{"compound": "Au₂CuCa₅", "space_group": "Pbam, #55", "method": "DFT (r2SCAN)", "ħω_p [eV]": 2.94, "rms band velocity at the Fermi level [×10⁵ m/s]": 4.25, "figure of merit ρ_0λ [×10⁻¹⁶ Ω m²]": 25.5, "ω_p,min [eV]": 2.53, "maximum Drude plasma frequency [eV]": 3.31, "product of resistivity and electron mean free path along the most favourable axis [×10⁻¹⁶ Ω m²]": 19.9}
{"compound": "InSe2O5F", "space_group": "C2221", "method": "DFT (r2SCAN)", "CBM effective mass [mₑ]": 1.50}
{"compound": "manganese tungstate", "space_group": "C2/c, #15", "method": "r²SCAN+U", "CBM effective mass [mₑ]": 4.60}
{"compound": "SrBa₂", "space_group": "Immm, #71", "method": "DFT (r2SCAN)", "abs. cross section per particle volume (small sphere in water, 400–700 nm) [μm²/μm³]": 49, "abs. cross section per particle volume (small sphere in water, 700–1350 nm) [μm²/μm³]": 10}
{"compound": "Rb₃AmP₂O₈", "space_group": "P3̄m1, #164", "method": "DFT (r2SCAN)", "m*_DOS (electrons) [mₑ]": 16, "effective conduction band density of states (300 K) [cm^-3]": 1.6e+21, "energy distance to the next-lowest conduction band with the same spin orientation [eV]": 2.55, "m_h [mₑ]": 29, "effective hole mass for density of states calculations [mₑ]": 18, "effective density of states in the valence band at 300 K [cm^-3]": 2e+21}
{"compound": "WLaBa₂O₆", "space_group": "C2/m, #12", "method": "r²SCAN+U", "elastic constant C44 [GPa]": 33.2, "elastic constant C55 [GPa]": 68.6, "elastic constant C66 [GPa]": 24.3, "elastic constant C15 [GPa]": 17.8, "elastic constant C25 [GPa]": -21.5, "elastic constant C35 [GPa]": -17.2}
{"compound": "Pb3WO6", "space_group": "P21/c", "method": "r²SCAN+rVV10", "energy spacing of the two uppermost valence bands [eV]": 0.21}
{"compound": "Ga₁₂InY₄", "space_group": "Im3̄m, #229", "method": "DFT (r2SCAN)", "Im ε_inter at ħω = 3 eV": 16, "Im ε_inter at ħω = 5 eV": 6.8}
{"compound": "MnGeO₄", "space_group": "I4₁md, #109", "method": "r²SCAN+U", "V_zz at the Mn nucleus [×10²¹ V/m²]": -1.21, "quadrupole asymmetry parameter for manganese": 0.63, "size of the Mn NMR quadrupolar coupling C_Q [MHz]": 9.63, "highest NQR transition frequency for Mn [MHz]": 2.71, "V_zz at the Ge nucleus [×10²¹ V/m²]": -2.91, "quadrupole asymmetry parameter for germanium": 0.50}
{"compound": "AlGaAg₂La₄", "space_group": "R3̄m, #166", "method": "DFT (r2SCAN)", "V_zz at the Ag nucleus [×10²¹ V/m²]": 0.38, "quadrupole asymmetry parameter for silver": 0.00, "V_zz at the Ga nucleus [×10²¹ V/m²]": 0.45, "quadrupole asymmetry parameter for gallium": 0.00, "size of the Ga NMR quadrupolar coupling C_Q [MHz]": 1.84, "highest NQR transition frequency for Ga [MHz]": 0.922}
{"compound": "Mn₄WNb₃", "space_group": "Pmmm, #47", "method": "DFT (r2SCAN)", "ħω_p [eV]": 4.86, "rms band velocity at the Fermi level [×10⁵ m/s]": 5.75, "figure of merit ρ_0λ [×10⁻¹⁶ Ω m²]": 12.4, "ω_p,min [eV]": 4.52, "maximum Drude plasma frequency [eV]": 5.06, "product of resistivity and electron mean free path along the most favourable axis [×10⁻¹⁶ Ω m²]": 11.3}
{"compound": "SnTiF₆", "space_group": "C2/m, #12", "method": "DFT (r2SCAN)", "atomic volume [Å^3/atom]": 17.5}
{"compound": "InZnSb₂", "space_group": "I4̄2d, #122", "method": "r²SCAN+rVV10", "(ρλ)_max (worst transport axis) [×10⁻¹⁶ Ω m²]": 19.2}
{"compound": "sodium tetrafluoroantimonate", "space_group": "P2₁/c, #14", "method": "r²SCAN+rVV10", "avg. Bader vol. (Na) [Å^3]": 8.3, "avg. Bader vol. (Sb) [Å^3]": 19.0, "avg. Bader vol. (F) [Å^3]": 15.2}
{"compound": "C₁₀H₁₈Al₂N₂O₁₂", "space_group": "C2, #5", "method": "r²SCAN+rVV10", "formation energy relative to the convex hull [meV atom⁻¹]": 137, "E_coh per atom [eV per atom]": 4.81, "theoretical density [g/cm3]": 1.90}
{"compound": "C6H10BaNiO11", "space_group": "Cc", "method": "r²SCAN+U+rVV10", "avg. Bader vol. (Ba) [Å^3]": 23.8, "avg. Bader vol. (Ni) [Å^3]": 8.8, "avg. Bader vol. (H) [Å^3]": 3.8, "avg. Bader vol. (C) [Å^3]": 6.4, "avg. Bader vol. (O) [Å^3]": 16.1}
{"compound": "double perovskite NbAlCa₂O₆", "method": "GW (G0W0@r²SCAN)", "theoretical band-gap energy [eV]": 5.73}
{"compound": "PaPbRb₂Se₄", "space_group": "P2/m, #10", "method": "r²SCAN+rVV10", "E_form [eV per atom]": -1.39}
{"compound": "Mo₂Ca₃Si₄O₁₄", "space_group": "C2/c, #15", "method": "r²SCAN+U", "E_form [eV per atom]": -2.98}
{"compound": "SnIn₃Cu₄", "space_group": "Pmm2, #25", "method": "DFT (r2SCAN)", "Cu 3d partial density of states at the Fermi level per eV per Cu atom": 0.078, "In 5s partial density of states at the Fermi level per eV per In atom": 0.11, "In 5p partial density of states at the Fermi level per eV per In atom": 0.31, "Sn 5s partial density of states at the Fermi level per eV per Sn atom": 0.081, "Sn 5p partial density of states at the Fermi level per eV per Sn atom": 0.39}
{"compound": "AuLa₆Si₂", "space_group": "Immm, #71", "method": "DFT (r2SCAN)", "(ρλ)_max (worst transport axis) [×10⁻¹⁶ Ω m²]": 58.6, "spin polarization P of the electric current [%]": -1}
{"compound": "PdNi₁₅Mn₄", "space_group": "P4/mmm, #123", "method": "DFT (r2SCAN)", "J_s [T]": 1.30, "spin polarization at E_F [%]": -51}
{"compound": "ZrCe₂K₃Se₆", "space_group": "C2/m, #12", "method": "r²SCAN+rVV10", "CBM effective mass [mₑ]": 0.86}
{"compound": "PuCrCsCl₆", "space_group": "C2, #5", "method": "r²SCAN+U", "atomic volume [Å^3/atom]": 35.3}